Calculated properties

Within the RPA on formation and cohesion (on r2SCAN's orbitals), monoclinic HfZr$_{2}$C$_{2}$ (space group C2/c, no. 15) (remark: from hcp Zr) is found to have a formation energy from exact exchange plus RPA correlation (EXX+RPA) of -0.84 eV atom⁻¹.

monoclinic LaIn$_{3}$S$_{6}$ (space group P2$_{1}$/m, no. 11) was studied in HSE06, where its calculated minimum direct energy gap equals 2.02 eV, its calculated E$_{g}$ (with SOC) equals 1.97 eV, its ρ equals 4.99 g/cm^3 and its E$_{compound}$ − E$_{competing}$ phases equals 44 meV/atom. Experiment gives LaIn3S6 (orthorhombic, Pbam) a density of 4.1 g/cm³ (directly measured density).

In3AsP2 (space group Cc) was studied in r2SCAN, where its compression modulus equals 65 GPa.

Within RPBE, orthorhombic CsZnTl$_{4}$ (space group Cmcm, no. 63) (remark: +0.55 eV on another face) is found to have an E$_{ads}$(CO) − E$_{ads}$(COOH) (RPBE) of 0.03 eV.

Within r2SCAN, a (21$\bar{3}$0)-oriented hexagonal Zr$_{5}$Al$_{3}$N surface (space group P6$_{3}$/mcm, no. 193) is found to have a work function φ of 4.46 eV.

Within HSE06, monoclinic Sc$_{2}$O$_{2}$(SO$_{3}$) (space group P2$_{1}$/c, no. 14) is found to have a calculated E$_{gap}$ of 5.92 eV.

a (010)-oriented monoclinic MgSbF$_{5}$ surface (space group C2/c, no. 15) was studied in r2SCAN+rVV10, where its valence band maximum below the vacuum level equals 7.73 eV.

Within r2SCAN, PrLuO$_{3}$ perovskite is found to have a ρ of 8.37 g/cm^3 and an E$_{compound}$ − E$_{competing}$ phases of -2 meV/atom.

The (110) surface of MgHfIr2 (space group Fm-3m) was studied in r2SCAN, where its work function φ equals 4.44 eV.

Within r2SCAN, hexagonal Ca$_{2}$Ni$_{12}$Si$_{7}$ (space group P$\bar{6}$, no. 174) is found to have a net magnetization of 0.00 μB per atom.

Within r2SCAN, a (210)-oriented orthorhombic TaGe surface (space group Pnma, no. 62) is found to have a work function φ of 4.41 eV.

Within r2SCAN, a (10$\bar{1}$0)-oriented hexagonal LaMg$_{6}$Ag$_{4}$ surface (space group P$\bar{6}$m2, no. 187) is found to have a surface energy of 0.90 J/m^2.

Within r2SCAN+rVV10, monoclinic Nb$_{3}$Mo$_{7}$ (space group C2/m, no. 12) is found to have a ρ of 9.78 g/cm^3, an E$_{compound}$ − E$_{competing}$ phases of 6 meV/atom, a cohesion energy of 6.33 eV atom⁻¹ and a N(E$_{F}$) of 0.47 per eV per atom.

tetragonal CaAu$_{2}$O$_{4}$ (space group I4$_{1}$/a, no. 88) was studied in HSE06, where its calculated E$_{gap}$ equals 3.44 eV.

orthorhombic Cu$_{2}$ZnSiO$_{4}$ (space group Pmn2$_{1}$, no. 31) (no spin) was studied in r2SCAN, where its ρ equals 5.35 g/cm^3 and its cohesion energy equals 4.76 eV atom⁻¹.

cubic Sr$_{4}$GeAs$_{4}$ (space group P$\bar{4}$3n, no. 218) was studied in HSE06, where its calculated minimum direct energy gap equals 1.41 eV.